| crystal | symmetry | functional | calculated band gap [eV] | observed |
|---|---|---|---|---|
| wurtzite BeO | P63mc | HSE | 9.53 | band gap = 10.2 eV (bromellite) |